Calculated properties

cubic Cr1 Ga1 Ta6 (space group Pm$\bar{3}$, #200)
functional: r2SCAN
density of states within about 0.4 eV of the Fermi level: 0.670 states/eV per atom
spin polarisation near the Fermi level: -18.71 %
shear modulus (Hill average): 96.79 GPa
Young's modulus (Hill average): 248.2 GPa
elastic constant C11: 356.7 GPa
elastic constant C12: 106.4 GPa

orthorhombic Hf2 Mo1 Zn2 (space group Cmmm, #65), (100) surface, 7.3 Å film
functional: BEEF-vdW
remark: doubtful
density of states within about 0.2 eV of the Fermi level: 1.119 states/eV per atom

trigonal Ag3 Co2 Cu1 (space group P3m1, #156), (11$\bar{2}$0) surface, 8.1 Å film
functional: BEEF-vdW
magnetic moment: 0.54 μB/atom

Zn2Al7 (space group P-31m), (10-10) surface, 12.7 Å film
functional: HISS
density of states within about 0.2 eV of the Fermi level: 0.341 states/eV per atom

monoclinic Sb5 Se1 Y6 (space group C2/m, #12), Si on the Sb site (SiSb) (site 2 of 3), 1 in 15
functional: r2SCAN+SOC
density of states within about 0.4 eV of the Fermi level: 0.174 states/eV per atom

CoPdGe4 (space group R-3m), neutral Pd vacancy, 24-atom cell
functional: r2SCAN
density of states within about 0.4 eV of the Fermi level: 0.398 states/eV per atom

trigonal Ba3 In4 Sr2 (space group P$\bar{3}$m1, #164), (10$\bar{1}$1) surface, 18.4 Å film
functional: HSE06
density of states within about 0.2 eV of the Fermi level: 0.590 states/eV per atom

In1 O3 Sb1, Hg on the In site (HgIn) in a sheet, 1 in 6
functional: r2SCAN
work function: 5.55 eV

MnCoPt2Ni2 (space group P2/m), (001) surface, 19.0 Å film
functional: PBEsol+SOC
density of states within about 0.2 eV of the Fermi level: 1.099 states/eV per atom
largest spin moment on one atom: 3.429 μB
largest orbital moment on one atom, in size: 0.087 μB

hexagonal O2 Sn1 (space group P6$_3$/mmc, #194)
functional: HSE06+BSE
binding energy of the lowest direct exciton: 1.065 eV
expt.: O2 Sn1 (rutile, P42/mnm): exciton binding energy = 0.033 eV (single crystal, 1.3 K, Rydberg of series n = 2 to 5, exciton absorption series)

rhombohedral Al5 As3 In2 P4 (space group R3m, #160), neutral As vacancy (VAs) (site 1 of 3), 42-atom cell
functional: r2SCAN
largest spin moment on one atom: 0.136 μB

AuInSn2 (space group R3m), (11-20) surface, 8.7 Å film
functional: LDA
work function: 4.10 eV

orthorhombic Br2 O1 V1 (space group Immm, #71), sheet, 3 layers
functional: r2SCAN+rVV10
cleavage energy: 0.28 J/m2

rhombohedral I6 K1 Rb1 Sr2 (space group R3, #146), Se on the I site (SeI) (site 1 of 2), 1 in 18
functional: r2SCAN
substitution energy: 2.18 eV

tetragonal Ag1 Au3 In8 (space group P422, #89)
functional: HSE06
remark: doubtful
density of states within about 0.4 eV of the Fermi level: 0.295 states/eV per atom

NiAs-type CoSb, (11$\bar{2}$0) surface, 3.8 Å film
functional: PBEsol
density of states within about 0.4 eV of the Fermi level: 1.188 states/eV per atom
spin polarisation near the Fermi level: -38.18 %
largest spin moment on one atom: 0.429 μB

triclinic In3 Mg19 Sn2 (space group P1, #1), close pair
functional: r2SCAN+D3(BJ)
remark: doubtful
interaction energy of the pair (negative for attraction): 0.187 eV

tetragonal Cu1 Ga2 La1 Mg1 (space group I$\bar{4}$m2, #119), (100) surface, 6.4 Å film
functional: PET-OMAD-S (machine-learned potential)
surface energy: 1.03 J/m2

cubic Rh1 Sb1 Y1 (space group F$\bar{4}$3m, #216)
functional: r2SCAN
density of states within about 0.2 eV of the Fermi level: 0.962 states/eV per atom
mean Fermi velocity: 3.562 10⁵ m/s

rhombohedral Lu2 O6 Sc1 Y1 (space group R3, #146), neutral Lu vacancy (VLu) (site 1 of 2), 30-atom cell, from the pure elements
functional: HSE06
remark: doubtful: it includes the strain energy of another functional's geometry
formation energy: 14.34 eV

orthorhombic Ga3 N2 P1 (space group Cmc2$_1$, #36), (010) surface, 8.8 Å film
functional: PBEsol+D3
electron affinity: 3.79 eV

Y6Ru5Ag, (001) film, about 7 Å thick ({110} on the underlying cubic axes), with Rh for the outermost Ru
functional: PBEsol
work function: 3.59 eV

tetragonal Ag2 Ge1 Mg1 Se4 (space group I$\bar{4}$, #82)
functional: PBEsol
lattice constant a: 5.928 Å
lattice constant c: 11.48 Å
density: 5.175 g/cm³
mean distance to the nearest neighbour: 2.466 Å
shortest distance between two atoms: 2.389 Å

rhombohedral Cl2 Fr1 I1 (space group R$\bar{3}$m, #166), (10$\bar{1}$0) surface, 10.9 Å film
functional: r2SCAN
calculated smallest direct gap: 2.541 eV